Calculated properties

r2SCAN+rVV10 predicts that the chalcopyrite zinc silicon phosphide (110) surface has a valence band maximum below the vacuum level of 5.79 eV.
DFT-r2SCAN predicts that LaMnNbO6Sr (space group P21) has a largest atomic magnetic moment of 4.12 μB, a μ0M of 0.00 T and an energy gain of the FM state over the most stable alternative spin configuration of -11 meV per magnetic atom.
r2SCAN+U+rVV10 predicts that Cl7Mo3Rb (space group C2/c) has a cell volume per atom of 26.6 Å^3/atom.
AMSET in r2SCAN gives CuZn2AlS4 (space group I-42m) (temperature: 300, carriers: electrons, doping: 19) an AMSET electron drift mobility at T = 300 K of 291 cm²/(V s), a Seebeck coefficient calculated with AMSET at 300 K and an electron concentration of 10¹⁹ cm⁻³ of -132 μV/K and a peak n-type thermoelectric power factor S²σ at 300 K from AMSET of 5.5 μW/(cm K²).
DFT-r2SCAN gives the (11-20) surface of ScNbNi2Pb2 (space group R3m) (no spin) a surface energy per unit area of 1.69 J m⁻².
DFT-r2SCAN gives Ga2N3Ti5 (space group R-3m) a r2SCAN resistivity of a square wire of width 8 nm at 300 K, including any spin-orbit correction of 69.5 micro-ohm cm, a r2SCAN Drude scattering time τ of electrons at 300 K, including any SOC correction of 9.9 fs, a Ziman resistivity ρe-ph at T = 77 K of 4.29 micro-ohm cm, a plasma frequency (r2SCAN, with any SOC correction) of 2.94 eV, a (1/ρ)(dρ/dT) of the phonon-limited resistivity at 300 K in r2SCAN with any SOC correction of 0.449 % per K and a resistivity anisotropy ρ_max/ρ_min (r2SCAN, with any spin-orbit correction) of 1.38.
r2SCAN+rVV10 gives the Cd2HgSSe2 (110) surface (space group Cmc21) a valence band maximum below the vacuum level of 5.96 eV.
DFT-r2SCAN gives the (010) surface of Cu2ZnSiSe3S (space group Cm) a surface energy per unit area of 0.55 J m⁻².